compound, symmetry, system, theory, remark, highest Γ-point phonon frequency [cm-1]
Pb2CuO2F2, I4/mmm, lattice parameters set to Ba2CuO2F2 values, SevenNet-l3i5 (machine-learned potential), without LO-TO splitting, 496
MnRu2Sb, Fm-3m, -, HISS, without LO-TO splitting, 251